We ran HISS on H interstitial in 1:2:1 (In:Ga:Zn) amorphous In-Ga-Zn oxide (sample #2, 171 atoms) (remark: a learned potential made the glass; not checked against measurements) and found that its transition level below conduction band (+1/-1, between each charge's most stable site, counting only the hydride at -1) is -0.50 eV and its transition level below conduction band (+1/-1, between each charge's most stable site) is -0.24 eV.
When a substitutional chlorine impurity (Cl_O) in an amorphous oxide of Ga and Zn in the atomic ratio 1:1 (site: O, original bonds: O–Ga 1.84 Å, O–Ga 1.86 Å, O–Zn 1.94 Å) is calculated with HISS (remark: a learned potential made the glass; not checked against measurements; one site in one model; one of its charges may have a lower form; includes a lasting rearrangement of the glass), the transition level below conduction band (+1/-1) is 0.16 eV.
We ran rev-vdW-DF2 on Sn on B's site beside O on N's site in free-standing monolayer h-BN (remark: the conduction band edge is a weakly bound state; such values missed their lab check) and found that its transition level below conduction band (0/-1) is 0.08 eV.
We ran HSE06 on missing oxygen atom in amorphous In-Ge oxide with an In-to-Ge atomic ratio of 5:1 (site mean) (remark: a learned potential made the glass; not checked against measurements; the RPA puts such levels lower in energy; some of its traps are shallow in r2SCAN, and may ionise in a larger cell; leaves out sites that trap nothing; at some sites another trap is over 1 eV lower) and found that its transition level below conduction band (+2/0) is -0.41 eV, its transition level below conduction band (+2/0, after any downhill hop at each charge) is -0.54 eV and its transition level below conduction band (+2/0, with both charges kept at one site) is -0.27 eV.